Calculated properties

crystal & symmetry & theory & result \\
\hline
LaPd2O6 & P-31m & r²SCAN & E_f -1.3 eV atom⁻¹ \\
Y7Ni2B4C7 & I4/mmm, tetragonal & r²SCAN & atomic volume 14 Å3/atom \\
CdPd2F6 & P21/c & r²SCAN & atomic volume 14 Å3/atom \\
MnCrIr2O5F3 & P21/c & r²SCAN+U & atomic volume 11 Å3/atom \\
LiLaMnTe3 & Cmcm, orthorhombic & r²SCAN & net magnetization 0.0 μB/atom \\
LaPt2 & P6/mmm, hexagonal & r²SCAN & E_f -1.1 eV atom⁻¹ \\
CsMg2Se2Br & Pmc21 & r²SCANh & net magnetization 0.0 μB/atom \\
Ni5V2O12 & P-1 & r²SCAN+rVV10 & atomic volume 10 Å3/atom \\